First-principles data

homogeneous gas reaction ZrCl4 + SiH2 → Zr(SiH2Cl)Cl3 (bond insertion) by ωB97X-D3(BJ) (remark: the bond is only partly broken in the product) → Hirshfeld charge on Zr in the product 0.49 e, Hirshfeld charge on Si in the product 0.19 e
homogeneous gas reaction ZrCl4 + SiCl2 → Zr(SiCl3)Cl3 (bond insertion) by ωB97X-D3(BJ) (remark: the bond is only partly broken in the product) → Hirshfeld charge on Zr in the product 0.50 e, Hirshfeld charge on Si in the product 0.20 e